{"compound": "monoclinic ZrO2", "space_group": "P21/c", "system": "Ge on Zr's site next to Ge on Zr's site, charge +1, spin 1/2, about Ci symmetry, nucleus: O with 3 Zr at 2.09 to 2.19 Å, 2.5 Å from the atom with the most spin, mean of 2 alike", "method": "HSE", "isotropic ¹⁷O hyperfine constant A_iso [MHz]": -5.05, "anisotropic part b of the ¹⁷O hyperfine interaction (A∥ = a_iso + 2b) [MHz]": -2.79, "¹⁷O quadrupolar coupling constant CQ [MHz]": -1.23, "EFG asymmetry parameter η": 0.31, "N↑ − N↓ in the atom's Voronoi cell [electrons]": 0.014, "s-projected spin magnetization within the atom's PAW sphere [electrons]": 0.001}
{"compound": "m-hafnium oxide", "system": "Ti_Hf-Zr_Hf pair, charge -2, spin 1, about C1 symmetry, nucleus: O with 1 Zr at 1.96 Å, 1 Hf at 2.05 Å and 1 Ti at 2.14 Å, 2.14 Å from the atom with the most spin", "method": "PBEsol on HSE06 geometries", "isotropic ¹⁷O hyperfine constant A_iso [MHz]": 3.82, "anisotropic part b of the ¹⁷O hyperfine interaction (A∥ = a_iso + 2b) [MHz]": 0.39, "¹⁷O quadrupolar coupling constant CQ [MHz]": -0.80, "N↑ − N↓ in the atom's Voronoi cell [electrons]": 0.040}
{"compound": "sapphire (alumina)", "system": "Ge_Al-Zr_Al pair, charge -1, spin 1/2, about C3 symmetry, nucleus: O with 3 Al at 1.82 to 1.92 Å and 1 Ge at 2.00 Å, 2.0 Å from the atom with the most spin, mean of 3 alike", "method": "HSE", "isotropic ¹⁷O hyperfine constant A_iso [MHz]": -52.2, "anisotropic part b of the ¹⁷O hyperfine interaction (A∥ = a_iso + 2b) [MHz]": -10.8, "¹⁷O quadrupolar coupling constant CQ [MHz]": -1.93, "EFG asymmetry parameter η": 0.89, "N↑ − N↓ in the atom's Voronoi cell [electrons]": 0.067, "s-projected spin magnetization within the atom's PAW sphere [electrons]": 0.006}